gas-phase dissociative ionization e⁻ + SiMe2(OMe) → SiMe(OMe) + CH3⁺ + 2 e⁻ by CCSD(T)//ωB97X-D3(BJ) (remark: not checked against measurements) → thermochemical threshold energy at 0 K 11.96 eV
the gas-phase dissociative electron attachment e⁻ + AsI → As + I⁻ by CCSD(T)//ωB97X-D3(BJ) (remark: not checked against measurements) → thermochemical threshold energy at 0 K -1.03 eV
the gas-phase ion-pair formation e⁻ + GaMeEt → GaEt⁺ + CH3⁻ + e⁻ by r2SCAN-D4//ωB97X-D3(BJ) (remark: not checked against measurements) → thermochemical threshold energy at 0 K 8.87 eV
process GeF(g) + e⁻ → Ge⁺(g) + F(g) + 2e⁻ by PBE0-D3(BJ)//ωB97X-D3(BJ) (remark: not checked against measurements) → thermochemical threshold energy at 0 K 13.00 eV
gas-phase ion-pair formation e⁻ + ZnEt2 → ZnEt⁻ + C2H5⁺ + e⁻ by ωB97M-V//ωB97X-D3(BJ) (remark: not checked against measurements) → thermochemical threshold energy at 0 K 10.02 eV
Cl⁻ + RhBr₂⁺ ion-pair channel of gas-phase RhClBr₂ under electron impact by B2GP-PLYP-D3(BJ)//ωB97X-D3(BJ) (remark: not checked against measurements; a ground state's spin is unsure; spin-contaminated) → thermochemical threshold energy at 0 K 8.49 eV
Br⁻ + GaBrI⁺ ion-pair channel of gas-phase GaBr₂I under electron impact by CCSD(T)//ωB97X-D3(BJ) (remark: not checked against measurements) → thermochemical threshold energy at 0 K 7.76 eV
gas-phase ion-pair formation e⁻ + Si(OMe)3(OCH2CF3) → Si(OMe)3⁺ + OCH2CF3⁻ + e⁻ by r2SCAN-D4//ωB97X-D3(BJ) (remark: not checked against measurements) → thermochemical threshold energy at 0 K 8.92 eV